First-principles data

PBE predicts that La6Cr6P17 in Fmm2 has a formation enthalpy of -0.68 eV atom⁻¹. MACE-MPA-0 (machine-learned potential) gives TaNi$_6$Sb (tantalum nickel antimonide) in P4/mmm a formation enthalpy of -0.23 eV atom⁻¹. N12 gives C12H8Br2AgN4 in P-1 (remark: doubtful: it includes the strain energy of another functional's geometry) a formation enthalpy of 0.03 eV atom⁻¹. BEEF-vdW predicts that Fe2Pd7 in Fmmm (spins ferromagnetic) (remark: doubtful: it includes the strain energy of another functional's geometry) has a formation enthalpy of -0.05 eV atom⁻¹. r²SCAN predicts that Cr$_3$AgO$_8$ (chromium silver oxide) in C2/m (remark: doubtful: it includes the strain energy of another functional's geometry) has a formation enthalpy of -1.68 eV atom⁻¹. LDA predicts that CdHg$_3$Zn$_4$S$_8$ (cadmium mercury zinc sulfide) in P3m1 (remark: doubtful: it includes the strain energy of another functional's geometry) has a formation enthalpy of -0.57 eV atom⁻¹. rev-vdW-DF2 gives AgCuC$_8$P$_6$ in Cm a formation enthalpy of 0.90 eV atom⁻¹. PBEsol gives Y$_2$SnTe$_4$ (yttrium tin telluride) in Cm a formation enthalpy of -1.05 eV atom⁻¹. BEEF-vdW predicts that Ga$_5$NAs$_3$Bi in R3m has a formation enthalpy of -0.05 eV atom⁻¹. MS-B86bl predicts that the Ti-Pd-Al compound TiPd$_2$Al in P6$_3$/mmc (remark: doubtful: it includes the strain energy of another functional's geometry) has a formation enthalpy of -0.76 eV atom⁻¹. r²SCAN predicts that nickel tantalate in Cmmm (remark: not the ground state) has a formation enthalpy of -2.67 eV atom⁻¹. r²SCAN predicts that CuHfN$_2$ (copper hafnium nitride) in I4$_1$/amd has a formation enthalpy of -0.94 eV atom⁻¹.